RhGeTe (Pbca, no. 61), P dopant on a Te site (PTe), 1 in 8 by HSE => calculated largest energy gap near the Fermi level 0.524 eV, calculated E_LUMO − E_HOMO 0.000 eV
Mg₂Y₃CrS₈ (R-3m, no. 166), P dopant on a S site (PS) (next to 1 Mg and 3 Y), 1 in 16 by HSEsol (remark: doubtful: the moment doesn't fit the electron count, so bands are partly filled on this k-mesh) => calculated largest energy gap near the Fermi level 1.112 eV, calculated E_LUMO − E_HOMO 0.000 eV, total spin moment per cell 6 μB, largest atomic spin magnetic moment 3.070 μB